{"formula": "sapphire (aluminium oxide)", "case": "(V_Al–H_i) defect complex, charge 0, spin 1, about C1 symmetry, nucleus: Al with 6 O at 1.82 to 1.99 Å, 4.91 Å from the atom with the most spin", "xc": "DD-PBE0 on HSE06 geometries", "remark": "the ground state is unsure; the isotropic part lacks core polarization", "²⁷Al Fermi contact coupling A_iso [MHz]": -11.4, "axial hyperfine coupling constant b of ²⁷Al with A∥ = a + 2b [MHz]": 0.66}
{"formula": "(2×1)-reconstructed Si(001) slab with the remaining surface sites capped by Cl atoms", "case": "reaction SbH3(g) → SbH2* + H* (dissociative adsorption) at the two atoms of one dimer (bare Si and bare Si), simulation cell of area 2.36 nm²", "xc": "transition-state theory on RPBE//r²SCAN+rVV10", "remark": "r2SCAN+rVV10 missed its lab check on barriers", "log10 of the number of barrier crossings per second per free site from the gas at 1 Torr and 1000 °C": 2.2, "log10 of the rate constant (s⁻¹) for reaction from the adsorbed state at 400 °C": 10.0, "log10 of the rate constant (s⁻¹) for reaction from the adsorbed state at 600 °C": 10.7, "log10 of the rate constant (s⁻¹) for reaction from the adsorbed state at 800 °C": 11.1, "log10 of the rate constant (s⁻¹) for reaction from the adsorbed state at 1000 °C": 11.4}
{"formula": "β-silicon nitride", "sg": "P63/m", "case": "Ag_Si center, total magnetization (μB): 4 for q = +1, 3 for q = 0", "xc": "HSE06", "remark": "the spin is unsure; such energies were too low in their lab check", "Eem^vert (e⁻ capture, initial q = +1) [eV]": 5.06, "vertical absorption energy for exciting a valence band electron to the defect at charge +1 [eV]": 0.71}
{"formula": "HfO2 in the tetragonal P42/nmc structure with Ba replacing 6.25% of the cations, charge-balanced by vacancies on 3.12% of the O sites", "case": "coherent with the (001) plane of the polar phase at +2% biaxial strain, in its own most stable orientation, one SQS supercell (Hf30Ba2O62)", "xc": "r²SCAN+rVV10", "remark": "the tetragonal cell is distorted, and is tetragonal only on average", "ECN of Ba": 7.4, "average bond distance of Ba to its bonded neighbors [Å]": 2.638, "ECN of Hf": 6.3, "average bond distance of Hf to its bonded neighbors [Å]": 2.128, "ECN of O": 3.1, "average bond distance of O to its bonded neighbors [Å]": 2.134}
{"formula": "α-quartz SiO2", "sg": "P3221", "case": "N on O's site next to interstitial H, charge -1, spin 1/2, about C1 symmetry, nucleus: O with 2 Si at 1.60 to 1.68 Å, 2.73 Å from the atom with the most spin", "xc": "DD-PBE0 on HSE06 geometries", "remark": "this charge is never the stable one", "isotropic part of the ¹⁷O hyperfine tensor [MHz]": -125, "axial component of the ¹⁷O hyperfine tensor, (A∥ − A_iso)/2 [MHz]": -13.1, "¹⁷O quadrupolar coupling constant CQ [MHz]": -5.07, "net spin within the atom's Voronoi cell [electrons]": 0.096}
{"formula": "vacuum-separated ZrO2 (011) slab containing 8 cation planes and constructed from the non-centrosymmetric orthorhombic structure (space group Pca2_1)", "case": "polar axis [001], F-substituted surfaces, 2 O per 38 Å² on each face exchanged for 2 F apiece", "xc": "r²SCAN+rVV10", "remark": "not checked against measurements; it may have no barrier to the lower form; only metastable", "interlayer separation Δz between cation planes 7 and 8 (plane 1 at the positive polar surface) [Å]": 1.771}
{"formula": "aqueous cleavage of the Si-N bond of Si(OH)3-NH2 (a cluster model of silicon nitride) by water (helped by NH4⁺)", "case": "3 added explicit waters, c(etchant) = 1 mol/L, along the associative path", "xc": "ωB97M-V/SMD//B3LYP-D4", "remark": "this method missed its lab check", "ΔG of the reactant complex vs. separated reactants (25 °C) [kJ mol⁻¹]": 25.3, "G(TS1) − G(separated reactants) for Si–O bond formation with H transfer at 25 °C [kJ mol⁻¹]": 37.7, "free-energy difference at 25 °C (first intermediate, an adduct, minus separated reactants) [kJ mol⁻¹]": 29.9, "relative Gibbs energy of TS2 (2 H transfers, 25 °C, separated reactants = 0) [kJ mol⁻¹]": 31.5, "free energy of intermediate 2 (an adduct) with respect to the isolated reactants at 25 °C [kJ mol⁻¹]": -3.0, "ΔG(TS3, Si–N cleavage) vs. separated reactants at 25 °C [kJ mol⁻¹]": 9.5}
{"formula": "the gas-phase dissociation FeCp⁻ → Fe⁻ + Cp", "xc": "ωB97M-V//ωB97X-D3(BJ)", "remark": "not checked against measurements; unsure, as CCSD(T) disagrees", "0 K dissociation energy [eV]": 3.10}
{"formula": "fluorine substituted for oxygen at the 180° domain wall on the (11-20) plane of LiNbO3 (space group R3c)", "case": "Y-type domain wall, defect charge +1, position (0.625, 0.875, 0.25) referred to the paraelectric parent's rhombohedral cell, one defect per 82 Å² in the wall plane", "xc": "LDA on r²SCAN+rVV10 geometries", "remark": "not checked against measurements; uncorrected for its images' field, which can attract the wall", "defect binding energy at the domain wall, where positive values favor binding [eV]": 0.179, "defect energy offset between the two domains, magnitude [eV]": 0.010}
{"formula": "clean copper (111) surface", "case": "ordered monolayer of the phosphonic acid C11H23O3P (R-PO(OH)2 → RPO3H* + ½ H2, R = undec-10-enyl), 3.64 molecules per square nanometre, with 1 in the computational cell", "xc": "rev-vdW-DF2", "remark": "not checked against measurements", "ΔE_rxn per molecule (vs uncoated surface + gas, negative if favourable) [eV]": -2.11, "area-normalized reaction energy with respect to the uncoated substrate and the vapor (negative values favorable) [eV/nm²]": -7.7, "bare-substrate work function [eV]": 5.07}
{"formula": "O vacancy in the vicinity of the a-SiO2/a-ZrO2 interface", "case": "d = 0.3 Å from interface 1 into a-ZrO2, first shell 1 Si / 1 Zr", "xc": "HSE06", "remark": "one site in one model; a metastable level; a lower structure may be missing; this method missed its lab check; includes rebonding", "Franck–Condon (vertical) transition level from charge +1 to +2, above Ev of a-ZrO2 [eV]": -0.02, "E_rel (q: +1 → +2, after the vertical transition) [eV]": 4.15, "offset ΔQ of the potential energy minima in the configuration coordinate diagram, +2/+1 [amu^½ Å]": 11.4}
{"formula": "a-Al2O3-coated a-InGaZn4O7", "case": "Zn atom (bonded to 4 O at 1.96 to 2.09 Å; 6.6 Å into the amorphous InGaZn4O7 from the interface) in a stack", "xc": "HSE06 ΔSCF", "remark": "atoms' shifts narrowly missed their lab check; one small model of the interface", "Zn 2p core-electron binding energy shift (ΔCEBE), with the a-InGaZn4O7 interior average set to zero [eV]": -0.05}
{"formula": "Ta(CH2)(CH3) adsorbed on Si-terminated TaSi2(10-12)", "xc": "rev-vdW-DF2", "remark": "this method missed its lab check", "formation energy referenced to solid Ta and gas-phase CH4 and H2 [eV]": 0.99}
{"formula": "O-loss step CH3C(O)CHC(CH2)O* → CH3CCHC(CH2)O* + O* on the ScSi(010) slab (Sc/Si-terminated, bulk cell edges c < a < b)", "xc": "rev-vdW-DF2", "remark": "the surface itself rearranges", "TS C···O distance (bond cleavage) [Å]": 1.96, "TS imaginary mode frequency with a frozen slab (absolute value) [cm⁻¹]": 374, "q_ads(TS), net Bader charge [e]": -2.52, "ZPVE correction to the forward barrier height [eV]": -0.08}
{"formula": "clean Si-Co-Si trilayer-terminated CoSi2(111)", "case": "O atom (in OH; bonded to H, and to Si of the surface) of reacted HCOOH (split into OH (on Si) and CHO (on Co and Si)), coverage = 0.91/nm2", "xc": "r²SCAN ΔSCF on r²SCAN+rVV10 geometries", "remark": "not checked against measurements; other products may be lower", "oxygen 1s binding energy plus the work function of the adsorbate-free surface, relative to the 1s binding energy of oxygen bonded to hydrogen and carbon in HCOOH vapor [eV]": -4.21, "initial-state part of the O 1s shift (relative to O bonded to H and C in gaseous HCOOH, after adding the adsorbate-free surface's work function) [eV]": -0.76, "final-state (screening) part of the O 1s shift (relative to O bonded to H and C in gaseous HCOOH, after adding the adsorbate-free surface's work function) [eV]": -3.45}
{"formula": "zinc- and titanium-codoped wurtzite GaN, with 8.33% and 8.33% of cation sites occupied, respectively", "case": "(0001) film, εxx = εyy = +2%, single SQS cell (Ga40Zn4Ti4N48)", "xc": "r²SCAN", "remark": "not checked against measurements", "ε11^S (static, ⊥ c)": 11.20, "ε∥(0) for E ∥ c at fixed strain": 12.87}
{"formula": "one additional C atom incorporated in an amorphous W2N matrix", "case": "mean across simulation cells, at the energetically most favorable site", "xc": "r²SCAN", "remark": "a learned potential made the glass", "distance from C to the nearest host atom [Å]": 2.07, "coordination number of C": 6}
{"formula": "ligand exchange reaction [Cu(H2O)4]⁺ + I⁻ → [CuI(H2O)3] + H2O in water", "xc": "LC-ωPBE-D3(BJ)/SMD//B3LYP-D4 with no outer waters", "remark": "the same calculation in ωB97M-V/SMD missed its lab check; the method's mean absolute error on like measurements is 8.8 log units", "log stability constant (log₁₀ K) at 25 °C": 10.1}
{"formula": "4H-silicon carbide", "case": "(B_C–V_C) defect complex, kk configuration on the C sublattice in 4H, 0 charge state, total spin 1/2, near-C1 symmetry", "xc": "HSE06", "spin population summed over all B atoms [electrons]": 0.00, "spin population summed over all C atoms [electrons]": 0.30, "spin population summed over all Si atoms [electrons]": 0.70}
{"formula": "gaseous GaF2Cl⁺", "case": "doublet, cation of: chlorodifluorogallium", "xc": "ωB97X-D3(BJ)", "Ga(center)–F(ligand) distance [Å]": 1.689, "interatomic distance d(Ga-Cl) [Å]": 2.370, "Cl–Ga–F valence angle [deg]": 103, "F–Ga–F angle [deg]": 154}
{"formula": "anatase-type TiO2 with Zr occupying 5 of the Ti sites in 8 formula units", "case": "space group P2, single quasi-random configuration, relaxed stress-free cell, referred to ideal anatase axes with a ≤ b", "xc": "r²SCAN+rVV10", "remark": "not checked against measurements; includes local shifts around the defects", "mean Ti polar displacement ⟨ua⟩ [Å]": 0.004, "average polar displacement of Ti along b [Å]": 0.004, "average Ti polar off-centering along c [Å]": 0.000, "polarization estimated from nominal ionic charges [μC/cm²]": 0.1}
{"formula": "monoclinic HfZrO4 (HZO)", "sg": "P21", "case": "Sb_Zr center, alloy with ordered site occupancies", "xc": "r²SCAN with HSE06 band edges", "remark": "such peaks were too low in GaN; this method missed its lab check on levels", "emission maximum assuming radiative hole capture by a center of charge -1 [eV]": 1.93}
{"formula": "Fe(O2CH)(g) dissociating to Fe(g) and O2CH(g)", "xc": "CCSD(T)//ωB97X-D3(BJ)", "remark": "not checked against measurements; a ground state's spin is unsure", "bond dissociation energy at 0 K [eV]": 3.94}
{"formula": "N-for-O substitution near the interface of a-SiO2 capping a-InGaZnO4 (model 2)", "case": "1.8 Å from interface 1 on the amorphous SiO2 side", "xc": "HSE06", "remark": "one site in one model; shallow levels aren't counted", "stable charge state at the a-InGaZnO4 VBM [e]": 2, "q at EF = E_CBM of amorphous InGaZnO4 [e]": -1}